| formula | symmetry | case | method | remark | valence band maximum below the vacuum level [eV] |
|---|---|---|---|---|---|
| GeSi₂(101) | I4₁/amd | 15.2 Å layer with hydrogen surface passivation | DFT (LDA) | - | 4.61 |
| SrAu2SnS4 | I222 | (010) surface, 11.4 Å film | DFT-HSE06 | - | 5.98 |
| AgCd₂GaSe₄(100) | I-42m | 15.0 Å thick layer | DFT-PBEsol | - | 5.88 |
| In₂Ga₃N₃As₂(010) | Cm | 5.4 Å thick layer | DFT-HSE06 | - | 5.60 |
| Ge₄SSe₃ | P2₁/m | 2D form, layer number N = 1 | r²SCAN+rVV10 | doubtful: it relaxed to a cell whose proportions differ from the given one's by over 8% | 5.09 |
| NbS₂F₂ | P-1 | 2D form, layer number N = 1 | rVV10 | - | 5.62 |
| AmOCl(100) | P4/nmm | 9.9 Å thick layer | PBEsol+U | - | 4.88 |
| AgInSe₂ | - | thin film exposing the (11-20) face, slab thickness of about 9 Å, indexed in the ordered cell, Se atoms nearest the surface replaced with S | DFT-r2SCAN | - | 5.76 |
| CdHg₂ZnS₄(100) | I-42m | 5.7 Å thick layer | DFT-PBEsol | - | 6.12 |
| FrLiZnPo₂(100) | I-4m2 | 4.6 Å thick layer | DFT-r2SCAN | - | 4.59 |
| Hf₂S₃Te | - | 2D form | DFT-r2SCAN | - | 5.23 |
| Mg5ZnO6 | P-4m2 | (110) surface, 4.0 Å film | DFT (LDA) | - | 4.71 |